Calculated properties

## Zn2CdSTe2 (I-4m2), under uniaxial strain of -1.5% in the [001] direction
PBEsol results
E(ε) − E(0): 0.673 meV per atom
axial stress under uniaxial loading (tensile positive): -0.530 GPa